formula	symmetry	method	volume [Å³/atom]
La₂GeCl₂	P3̄m1, #164	PBE	32.9